Simulation summary

SnI2O6F2, point defect Cl_O (site 1 of 3) in a sheet, substituted fraction x = 1/18 by HSE06 (remark: doubtful) → electron affinity 5.07 eV
trigonal Zr5Si3 (P-31m, No. 162), point defect Sb_Si, substituted fraction x = 1/18 by PET-OMat-S (machine-learned potential) → substitution energy 0.40 eV
orthorhombic Zn2CdTe3 (Cmc2_1, No. 36) by r2SCAN → energy of formation -0.56 eV/atom
Cd2SeTe (Pmc21), (110) surface, 11.5 Å film by r2SCAN → electron affinity 4.12 eV
scheelite-type WBaO4, point defect Vac_W[0], 24-atom supercell by HISS → computed widest gap near the Fermi level 3.451 eV, computed gap between filled and empty levels 3.451 eV, net spin moment of the cell 6 μB, largest spin moment on one atom 1.385 μB
tetragonal TiLa2N2S2 (I4/mmm, No. 139) by HSE06 → lattice constant a 4.067 Å, lattice constant c 14.70 Å, density 5.708 g/cm³, mean distance to the nearest neighbour 2.361 Å, mean distance from S to its nearest neighbour 2.545 Å
monoclinic Al2GaCa2 (C2/m, No. 12) by r2SCAN → shortest distance between two atoms 2.641 Å
tetragonal Pd2Sc2Ca (P4/mbm, No. 127) by HSE06 (remark: doubtful) → density of states within about 0.2 eV of the Fermi level 0.513 states/eV per atom
MgPdGa (I4mm), (100) surface, 6.5 Å film by PBEsol → surface energy 1.38 J/m2
trigonal ZnCd7S5Se3 (P3m1, No. 156), point defect P_Se (site 1 of 3), substituted fraction x = 1/9 by r2SCAN → computed widest gap near the Fermi level 0.983 eV, computed gap between filled and empty levels 0.000 eV
monoclinic WLuO4 (P2/c, No. 13) by PBEsol → density of states within about 0.4 eV of the Fermi level 0.429 states/eV per atom
YAgZrS4 (Imma), Cl substituting for S (next to 1 Ag, 2 Y and 1 Zr), 1 in 16 by PBEsol → substitution energy -0.45 eV
Hg3Zn5S6Se2 (P3m1) by SOGGA → computed gap between filled and empty levels 0.000 eV
monoclinic Sr4SeSI4 (C2/m, No. 12) by rev-vdW-DF2 (remark: doubtful) → mean electron mass 0.59 m_e
trigonal Zn2Cd2S3Te (P3m1, No. 156), point defect P_Te (next to 1 Cd and 3 Zn), substituted fraction x = 1/6 by PBEsol → substitution energy 0.55 eV
hexagonal Rh3V (P6_3/mmc, No. 194), (0001) surface plane, film 10.7 angstroms in thickness by HSE12 → work function 5.08 eV